## cubic LaCu4In (F-43m)
r²SCAN results
average Bader charge of La: 1.36 e
average Bader charge of Cu: -0.30 e
average Bader charge of In: -0.14 e

## tetragonal Hf3TiZn2 (P4mm)
r²SCAN results
average Bader charge of Ti: 0.89 e
average Bader charge of Zn: -1.15 e

## tetragonal KNa2CuO2 (I4mm)
r²SCAN results
average Bader charge of K: 0.77 e
average Bader charge of Na: 0.85 e
average Bader charge of Cu: 0.32 e
average Bader charge of O: -1.39 e

## BaTaP (P4/nmm)
r²SCAN+rVV10 results
average Bader charge of Ba: 0.91 e
average Bader charge of Ta: 0.78 e
average Bader charge of P: -1.69 e

## tetragonal Sc3MgZn4 (I4/mmm)
r²SCAN results
average Bader charge of Sc: 1.43 e
average Bader charge of Mg: 1.53 e
average Bader charge of Zn: -1.46 e

## orthorhombic NaHgPO4 (Cmcm)
r²SCAN results
average Bader charge of Na: 0.90 e
average Bader charge of Hg: 1.14 e
average Bader charge of P: 3.85 e
average Bader charge of O: -1.47 e

## CaMnO(AsO4) (P212121)
r²SCAN+U results
average Bader charge of Ca: 1.66 e
average Bader charge of Mn: 1.85 e
average Bader charge of As: 2.80 e
average Bader charge of O: -1.26 e

## cubic HfMn (Pm-3m)
r²SCAN results
average Bader charge of Hf: 0.93 e
average Bader charge of Mn: -0.93 e

## triclinic C12H6N4O2S (P-1)
r²SCAN+rVV10 results
average Bader charge of C: 0.31 e
average Bader charge of H: 0.12 e
average Bader charge of O: -1.36 e
average Bader charge of N: -1.27 e
average Bader charge of S: 3.40 e

## tetragonal RuRh4 (I4/m)
r²SCAN results
average Bader charge of Ru: 0.21 e
average Bader charge of Rh: -0.05 e

## tetragonal Ca2ZnBiN (P4/mmm)
r²SCAN results
average Bader charge of Ca: 1.40 e
average Bader charge of Zn: 0.62 e
average Bader charge of Bi: -1.67 e
average Bader charge of N: -1.74 e

## La3CoSn7 (Amm2)
r²SCAN results
average Bader charge of La: 1.38 e
average Bader charge of Co: -0.59 e
average Bader charge of Sn: -0.50 e